First-principles data

Mn2Fe4CdPb in #166
functional: DFT (PBEsol)
density of states N(E) averaged over approximately EF ± 0.2 eV: 1.226 states/eV per atom
spin polarization around the Fermi energy: -40.90 %
max. atomic spin moment ms: 2.583 Bohr magnetons

simple cubic Sn
functional: DFT (PBE)
density ρ: 6.675 g cm⁻³
mean nearest-neighbor separation: 3.091 angstrom
a: 3.091 angstrom
average nearest-neighbor distance at the 6-coordinate Sn site: 3.091 angstrom
experiment: Sn (A5, I41/amd): density = 7.3 g/cm³ (298 K)